With rev-vdW-DF2, we obtain for outward diffusive transport of N at the mixed Al–Ir termination of IrAl(110) (2.0 N atoms/nm², from its most stable site up to 2.15 Å deep to that on the surface) (remark: not checked against measurements) an overall barrier (without zero-point energy) of 0.11 eV, a zero-point correction to the barrier of -0.02 eV and a rate prefactor (300 °C) of 6.8e+12 s⁻¹.

Calculations on Zr on B's site in h-BN (P63/mmc) (with the pure elements as reservoirs) with r²SCAN+rVV10 with HSE06 band edges (remark: not converged with the cell's size; not checked against measurements) yield a formation energy with Fermi level in mid gap of 3.51 eV and a most stable charge with Fermi level in mid gap of 1 e.

With HSE06 on r²SCAN geometries, we obtain for 3C-SiC (F-43m) with Bi on 1.56% of the C sites (7.6×10²⁰ cm⁻³) (periodic array of neutral dopants, at the undoped r2SCAN lattice, no spin-orbit coupling) (remark: not checked against measurements; the valence band edge is ill-defined) a shift on doping of the lowest level into which the valence band edge splits of -0.161 eV, a spectral weight of the lowest level into which the valence band edge splits of 72 %, a shift on doping of the second-lowest level into which the valence band edge splits of 0.590 eV and a spectral weight of the second-lowest level into which the valence band edge splits of 24 %.

With PBE0-D3(BJ), we obtain for the gas-phase reaction Zr(NMe2)3(OiPr) → Zr(NMe2)3(OH) + propene a magnitude of the transition state's imaginary frequency of 1805 cm-1, a C-H distance in the transition state (breaking bond) of 1.308 Å, a O-C distance in the transition state (breaking bond) of 2.036 Å and a O-H distance in the transition state (forming bond) of 1.353 Å.